DFT results

K3U2TiS6 (C2/m)
functional: r2SCAN meta-GGA
calculated fundamental gap including spin–orbit effects: 0.00 eV

RaEuTe2 (R-3m)
functional: r²SCAN+rVV10
calculated fundamental gap including spin–orbit effects: 0.00 eV

NiInTaSe3 (P21/m)
functional: r2SCAN meta-GGA
calculated fundamental gap including spin–orbit effects: 0.00 eV

Rb2HgBr (Cmcm)
functional: r²SCAN+rVV10
calculated fundamental gap including spin–orbit effects: 0.00 eV

La2Au2Ga3 (C2/m)
functional: r2SCAN meta-GGA
calculated fundamental gap including spin–orbit effects: 0.00 eV

WFeRuIr (Pmmm)
functional: r2SCAN meta-GGA
calculated fundamental gap including spin–orbit effects: 0.00 eV

TiPdPt6 (P4/mmm)
functional: r2SCAN meta-GGA
calculated fundamental gap including spin–orbit effects: 0.00 eV

Y6SbAs2Te3 (C2/m)
functional: r²SCAN+rVV10
calculated fundamental gap including spin–orbit effects: 0.00 eV

La6BiAs3P2 (C2/m)
functional: HSE06 hybrid DFT
calculated fundamental gap including spin–orbit effects: 0.00 eV

Ti4Ir7Ge6 (Im-3m)
functional: r2SCAN meta-GGA
calculated fundamental gap including spin–orbit effects: 0.00 eV

Mn2Rh3Pt3 (Pmmm)
functional: r2SCAN meta-GGA
calculated fundamental gap including spin–orbit effects: 0.00 eV

Y2ScPt4Ga3 (P-4m2)
functional: r2SCAN meta-GGA
calculated fundamental gap including spin–orbit effects: 0.00 eV